Within HSE06 (relaxed in HSE06), V_O in a-In-Ga-Zn-O (In:Ga:Zn = 2:3:1) (E_F at the CBM, referenced to ½O2) (remark: a learned potential made the glass; not checked against measurements) is found to have a spread (σ) between samples of the lowest formation energy plus long-range migration barrier, charge +2 of 0.18 eV.
The reaction O-Mn(iPr-amd)* + H2 → O-MnH* + HiPr-amd (co-reactant's ligand exchange; following O-H* + Mn(iPr-amd)2 → O-Mn(iPr-amd)* + HiPr-amd; the grafted Mn is bonded to one O and one OH of the surface; iPr-amd = N,N'-diisopropylacetamidinato) on alpha-cristobalite SiO2 (101) surface, single silanol coverage 4.9 /nm² (cell cross-section 1.63 nm² parallel to the surface) was studied in rev-vdW-DF2//r2SCAN+rVV10 (remark: not checked against measurements), where its adsorption energy of the reactant before it reacts (negative values mean binding) equals -0.05 eV, its reaction energy from separated reactants to separated products equals 1.46 eV, its reaction energy to the adsorbed product state, referenced to the separated reactants, before desorption equals 0.06 eV and its energy cost of desorbing the gaseous product from the surface equals 1.40 eV.
Within r²SCAN, Ta on Hf's site next to a vacancy of O in HfZrO4 [Pc] (polar orthorhombic phase, Hf and Zr in alternate (001) planes, charge +3, on the O site with 2 Hf at 2.13 to 2.25 Å and 2 Zr at 2.13 to 2.26 Å, atom: O with 1 Ta at 1.90 Å, 1 Hf at 2.28 Å and 1 Zr at 2.28 Å, 1.9 Å from the defect) is found to have a QTAIM atomic charge of O in the ground state of -1.27 e and a shift in the QTAIM atomic charge of O from its value in the defect-free crystal of 0.05 e.
Within PBE0-D3(BJ)/SMD//B3LYP-D4, Si(OH)3–CH3 + F⁻(aq) (Si–C cleavage, low-k OSG cluster model) (microsolvated with 1 extra H2O, 1 mol·L⁻¹ etchant, associative (via adduct)) (remark: this method missed its lab check; the change with temperature is unreliable; B3LYP-D4 and ωB97M-V disagree, so the saddle may be misplaced; with so few waters the barrier may be far off) is found to have a per-bond log10 TST rate (rate in s⁻¹) for 1 M etchant at T = 80 °C of -7.8.
F on O's site next to Hf on Al's site in theta-Al2O3 [C2/m] (charge -1, spin 1/2, on the O site with 3 Al at a mean 1.83 Å and the Al site with 6 O at a mean 1.93 Å, about C1 symmetry, nucleus: Hf with 5 O at 2.07 to 2.38 Å and 1 F at 2.20 Å, part of the defect and with the most spin) was studied in HSE06 (remark: hardly checked against measurements for such a metal; the orbital term is left out, and may be large; the isotropic part lacks core polarization), where its Hf-177 isotropic HFCC equals 28.8 MHz and its dipolar ¹⁷⁷Hf hyperfine coupling constant T (A∥ = a_iso + 2T) equals -15.0 MHz.
oxygen-doped cubic BN (space group F-43m), 3.12% N-site substitution, 2.7×10²¹ cm⁻³ (periodically repeated neutral dopants, lattice constants fixed at the undoped r2SCAN values, no SOC) was studied in HSE06 on r2SCAN geometries (remark: not checked against measurements), where its penetration of the Fermi level into the conduction band of the impurity-free host with as many electrons in a uniform positive background equals 0.790 eV.
Within r²SCAN, Br_i migration in hexagonal vanadium disilicide [P6222, no. 180] (in its equilibrium configuration Br kicks out a host Si atom and occupies its site) (remark: not checked against measurements; the lowest interstitial has a host atom off its site, which may take a high barrier to reach; in the undisturbed crystal it would dissolve less, bind to vacancies much more strongly and perhaps move faster; the small cell strains the saddle, raising its energy; by separate channels that join only at a higher energy) is found to have a migration energy E_m within the (001) plane excluding ZPE of 1.73 eV and a migration energy E_m within the (001) plane including zero-point energy of 1.73 eV.
Within rev-vdW-DF2 with HSE06 band edges, interstitial Pd in zinc-blende ZnS [F-43m] (with the pure elements as reservoirs) (remark: a lower state may be missing; not checked against measurements) is found to have a midgap formation energy of 1.96 eV and an equilibrium charge state for a mid-gap Fermi level of 0.00 e.
A Ga atom (bonded to 4 O at 1.81 to 1.85 Å) in amorphous In-Ga-Zn oxide (In:Ga:Zn = 1:2:1) (defect-free, quenched sample 7) was studied in r2SCAN with semicore states (remark: such values missed their lab check; a learned potential made the glass), where its quadrupole interaction constant C_Q of the ⁷¹Ga nucleus equals -20.2 MHz.
Within HSE06 on r2SCAN geometries, an O atom (bonded to 2 In and 1 Ga; 3.77 Å from the defect) at interstitial H (charge -1; as H on metal; nearest metals In at 1.8 Å, Ga at 2.5 Å, Ga at 2.8 Å, Ga at 2.9 Å and Ga at 3.0 Å) in amorphous In-Ga oxide (In:Ga = 2:1) (remark: such values missed their lab check; a learned potential made the glass; usually not the lowest form at this charge; includes a lasting rearrangement of the glass) is found to have a C_Q(¹⁷O) of 4.20 MHz.
a free-standing wurtzite (P6_3mc) AlN(0001) slab with 6 cation layers (2×2 cell, with 1 × (Cl⁻ added on the positive face and H⁺ added on the negative face) per 33 Å² cell, faces named by its polarization as cut) was studied in PBEsol on r2SCAN+rVV10 geometries (remark: not checked against measurements; the film left that phase as it relaxed, and what it became depends on the search; sensitive to the arrangement of H), where its ΔE_vac (P+ surface minus P− surface) equals 3.80 eV.
A Zn atom (with a share of the trapped electrons; neighbours O at 1.96, 1.97 and 2.18 Å; nearest metal Zn at 2.51 Å; 1.55 Å from the defect) at an O vacancy with one H 2.1 Å away (charge -1; as H on metal; the missing O was bonded to 1 In and 3 Zn; the metals nearest to the vacant site are Zn at 1.6 Å, Zn at 1.9 Å, In at 2.0 Å, Zn at 2.7 Å and Zn at 3.3 Å) in a-InGaZnO (In:Ga:Zn = 3:1:1) was studied in LAK ΔSCF on r2SCAN geometries (remark: not checked against measurements; a learned potential made the glass; it may ionize in a larger cell; metals trap two of the electrons, and in HSE06 such forms are almost never as stable as charge +1; without the cell's charged background, about 0.2 eV higher per unit of positive charge), where its Zn 2p BE shift vs. mean Zn BE of the defect-free film equals -0.03 eV.
Within r2SCAN+rVV10//rev-vdW-DF2, the reaction SiI2OC(CH3)(CHC(CH3)(O))* → SiIOC(CH3)(CHC(CH3)(O))* + I* on Sc/Si-terminated ScSi(010) (axes c < a < b) (remark: the same calculation in rev-vdW-DF2 missed its lab check; further bonds break past the saddle) is found to have a transition-state energy relative to the adsorbed reactant of 0.18 eV.
Within r2SCAN+rVV10//rev-vdW-DF2, the elementary step SiH3Br* → SiH3* + Br* on the Si-terminated ZrSi2(021) surface, axes c < a < b (remark: not checked against measurements) is found to have a ΔE_r (each adsorbed species calculated separately) of -1.84 eV.
Ir dissolved in hexagonal tantalum nitride [P-6m2, no. 187] (element-rich limits at μ_i = μ_i(pure element) or where a vacancy formation energy reaches zero, other compounds neglected) was studied in RPBE on r2SCAN geometries (remark: the same calculation in r2SCAN missed its lab check; may not be converged with the cell's size; this route is in doubt), where its equilibrium activation energy Q for diffusion via Ta vacancies in the Ta-rich limit, measured from its lowest-energy site equals 5.11 eV and its activation energy for Ta-vacancy-mediated diffusion at equilibrium under N-rich conditions, referenced to the most stable site equals 3.22 eV.
Within r²SCAN, the magnesium-fluorine pair (Mg_Ga–F_i) in gallium nitride (in the q = 0 charge state) is found to have a Bader effective charge of an individual N atom at a distance of 2.0 Å from the defect center of -1.69 e, an average Bader charge of 2 N atoms 2.3 Å from the defect center (lower-valued of 2 types at that distance) of -1.73 e, a Bader charge on a single N atom at 2.3 Å from the defect centre, the higher of 2 distinct values there of -0.81 e, a Bader effective charge of an individual Ga atom at a distance of 3.0 Å from the defect center of 1.62 e, a Bader effective charge of an individual Ga atom at a distance of 3.2 Å from the defect center of 1.65 e and a 3-atom average of the Ga net atomic charge (Bader) at 3.3 Å from the defect center of 1.61 e.